Simulation summary

[SOGGA] NbNi₄P₂ (P4₂/mnm, No. 136), (001) face, 5.3 Å film: electronic DOS in a window of about ±0.2 eV centered on the Fermi energy = 0.895 states/eV per atom
[optB88-vdW] Nb4VN5 (P-6m2): electronic DOS in a window of about ±0.4 eV centered on the Fermi energy = 0.187 states/eV per atom
[r2SCAN+SOC] In5N2PAs2 (R3m), (11-20) surface, 7.9 Å film: E_vac − E_CBM = 4.52 eV
[DFT-PBEsol] FeIr₇ (I4/mmm, No. 139), point defect Pt(Fe), 1 in 4: unit-cell edge length a = 5.392 Å, length of lattice vector c = 7.626 Å, average nearest-neighbor distance at the 12-coordinate dopant site = 2.733 Å, change in average atomic volume = 0.678 %
[PET-MAD-S 1.6 (machine-learned potential)] LiCdPSe₄ (I4̄, No. 82), point defect Pb(Li), 1 in 5: energy of substitution = 2.24 eV
[hybrid DFT (HSE06)] AuBi, (101̄0) thin film, about 12 Å thick, with Sn for the outermost Bi (remark: doubtful): work function φ = 4.29 eV
[DFT-PBEsol] MnFeNi₂ (R3m, No. 160) (remark: doubtful): formation energy = 0.01 eV per atom
[DFT-PBEsol] Ir₂CoZn, (100) thin film, about 9 Å thick (remark: doubtful): electronic DOS in a window of about ±0.2 eV centered on the Fermi energy = 1.121 states/eV per atom, DOS spin polarization near EF = -24.56 %, largest single-site spin moment (m_max) = 1.461 Bohr magnetons
[hybrid DFT (HSE06)] ordered Mg₀.₂Zn₀.₈Te (I4̄m2, No. 119), point defect Ga(Zn) (site 1 of 2), 1 in 12: calculated largest eigenvalue gap in the neighborhood of the Fermi level = 1.650 eV, calculated electronic gap between occupied and empty levels = 0.000 eV
[DFT (r2SCAN)] CoRu₃Cu₂Al₆ (I4mm, No. 107): formation energy = -0.59 eV per atom
[optB88-vdW] Pd₆Ag₅Bi (Cmmm, No. 65), (010) face, 18.7 Å film: electronic DOS in a window of about ±0.2 eV centered on the Fermi energy = 0.313 states/eV per atom
[B3LYP] BaTiO3 (Amm2): calculated band gap = 3.89 eV [experimental value: BaTiO3 (tetragonal, P4mm): band gap = 3.3 eV]